Ti2CSb [P6_3/mmc, No. 194] by r²SCAN+SOC => density of states within about 0.2 eV of the Fermi level 0.656 states/eV per atom
C4H3Cl2NS [P2_1/c, No. 14], under an applied pressure of 6 GPa by HSE06+D3(BJ) => calculated band gap 3.67 eV
lead magnesium selenide Pb3Mg2Se5 [R-3m, No. 166], -1% biaxial strain parallel to (11-20) by hybrid DFT (HSE06) => strain normal to the (11-20) plane 0.897 %
ScAuIn [P-62m] by BLYP => energy of formation -0.58 eV per atom